First-principles data

Mn diffusion along the Σ13 (431)[-111] symmetric tilt grain boundary in fcc Cu was studied in PBEsol (remark: the same calculation in r2SCAN missed its lab check; may depend on the cell's width), where its migration barrier of the Mn interstitial or interstitialcy (along [-111]) equals 1.75 eV and its migration barrier of the Mn interstitial or interstitialcy (along [2-57]) equals 1.75 eV.